ZrMo₂O₈ [P3̄m1] / PBE+D3(BJ) / theoretical minimum direct energy gap 3.210 eV